Simulation summary

r2SCAN+rVV10 gives the band of the O-H stretch of hydrogen-bonded OH bonded to Si (the lower in wavenumber of 2 such; one mode per cell) at the reacting site after the step O-H* + SiMe3(NEt2) → O-SiMe2(NEt2)* + CH4 on SiO2(101) (α-cristobalite, 4.9 single silanols/nm²) (lateral cell size 1.6 nm²) (remark: not checked against measurements; the product may have lower forms) an IR intensity per cell with the field normal to the surface of 1100 km/mol.

PBEsol gives the band of the bend of SiH bonded to two Cl and Ge (the higher in wavenumber of 2 such; one mode per cell) at the reacting site after the step SiHCl3(g) → SiHCl2* + Cl* (at two bonded surface atoms (bare Ge and bare Ge)) on otherwise hydrogen-terminated Si(110) surface (lateral cell size 1.3 nm²) (remark: not checked against measurements; the product may have lower forms; rough, from few k-points) an in-plane infrared intensity I_x + I_y per cell of 72 km/mol.

r2SCAN+rVV10 predicts that the band of the O-H stretch of weakly hydrogen-bonded OH bonded to two Al (2 modes per cell) at the reacting site before the step O-H* + O-HfCl3* → (O)2HfCl2* + HCl (earlier: HfCl4 binds at O-H and loses Cl as HCl) on surface-hydroxylated α-Al2O3(0001) with bridge-bonded OH at an areal density of 15.3 nm⁻² (lateral cell size 1.4 nm²) (remark: not checked against measurements) has an IR intensity per cell with the field normal to the surface of 170 km/mol.

PBEsol gives the band of the symmetric N-H stretch of weakly hydrogen-bonded NH2 bonded to Hf and Si (one mode per cell) at the reacting site before the step N-Hf(NH2)(NEtMe)2* + NH3 → N-Hf(NH2)2(NEtMe)* + HNEtMe (earlier: Hf(NEtMe)4 binds at N-H and loses NEtMe as HNEtMe, then NH3 replaces the grafted group's NEtMe with NH2, releasing HNEtMe) on (0001) surface of β-Si3N4 bearing 6.0 NH2 and 6.0 NH per square nanometer (lateral cell size 1.5 nm²) (remark: not checked against measurements; rough, from few k-points) an in-plane infrared intensity I_x + I_y per cell of 33 km/mol.